| formula | space group | system | functional | CQ(¹¹⁵In) [MHz] | Voronoi atomic spin population ρ [electrons] |
|---|---|---|---|---|---|
| bixbyite In2O3 | #206 | pair made of a N atom occupying an O lattice site and a Si atom occupying an In lattice site, charge +3, spin 1/2, on the In site with 6 O at a mean 2.19 Å, about C1 symmetry, nucleus: In with 6 O at 2.11 to 2.35 Å, 3.22 Å from the atom with the most spin | DD-PBE0 on HSE06 geometries | 234 | 0.006 |